- rhombohedral Cr6Ti7 [R-3m]: r2SCAN DOS near EF (about ±0.4 eV) 1.163 states/eV per atom
- SrMnNiSi2 [C2], on the lattice of SrMnNiGe2: PBEsol DOS near EF (about ±0.4 eV) 0.665 states/eV per atom, spin polarization near EF -14.17 %, maximum site-projected spin moment 1.772 Bohr magnetons
- orthorhombic Al4Pt2NiRh [Imm2], -2.4% uniaxial strain along [010]: PBEsol DOS near EF (about ±0.4 eV) 0.425 states/eV per atom
- ZrMoSi2C4 [P3m1], P3m1 order with 30% unlike pairs: HSE06 (remark: doubtful: the average over energy may be far from the value at the Fermi level itself, and can even change the other way) DOS near EF (about ±0.4 eV) 0.226 states/eV per atom
- rhombohedral Co4MnTe6 [R-3], -3% biaxial strain in the (0001) plane, other dimensions held: r2SCAN (remark: not the ground state) DOS near EF (about ±0.4 eV) 0.365 states/eV per atom, spin polarization near EF 53.90 %, maximum site-projected spin moment 3.996 Bohr magnetons
- Sn3Si3C4Ge2 [P3m1]: LDA DOS near EF (about ±0.4 eV) 0.139 states/eV per atom
- tetragonal FeLuNO [P4/mmm], spins parallel: AM05 DOS near EF (about ±0.4 eV) 0.624 states/eV per atom, spin polarization near EF -76.05 %, maximum site-projected spin moment 3.379 Bohr magnetons
- monoclinic SnBi5S5 [C2/m]: LDA DOS near EF (about ±0.4 eV) 0.376 states/eV per atom
- hexagonal AlNb3N2 [P63/mmc], -1% biaxial strain in the (0001) plane: PBEsol DOS near EF (about ±0.4 eV) 0.572 states/eV per atom, strain energy Es 3.300 meV per atom, mean in-plane stress (negative in compression) -3.934 GPa
- tetragonal Al8Fe4La [I4/mmm], -2.25% biaxial strain in the (001) plane, other dimensions held: PBEsol DOS near EF (about ±0.4 eV) 0.627 states/eV per atom, spin polarization near EF -26.63 %, maximum site-projected spin moment 1.360 Bohr magnetons, MAE (positive for easy axis) -0.097 meV per atom, magnetocrystalline anisotropy energy density (positive for an easy axis) -1.103 MJ/m³, orbital moment of the most magnetic element 0.043 Bohr magnetons
- Lu4Sb2BiAs [R3m], R3m order with 30% unlike pairs: N12 DOS near EF (about ±0.4 eV) 0.193 states/eV per atom
- monoclinic WTaO5 [C2/c]: r2SCAN DOS near EF (about ±0.4 eV) 0.299 states/eV per atom
- trigonal ReMoNb2Se8 [P3m1], -2% biaxial strain in the (0001) plane: r2SCAN DOS near EF (about ±0.4 eV) 0.530 states/eV per atom
- cubic Al12Mn [Im-3], +1.5% biaxial strain in the (001) plane, other dimensions held: vdW-DF DOS near EF (about ±0.4 eV) 0.307 states/eV per atom
- monoclinic Ge5Se7 [C2/m], +3% uniaxial strain along [100], other dimensions held: r2SCAN (remark: doubtful) DOS near EF (about ±0.4 eV) 0.249 states/eV per atom
- tetragonal Hf4CB [I41md]: optB86b-vdW DOS near EF (about ±0.4 eV) 0.744 states/eV per atom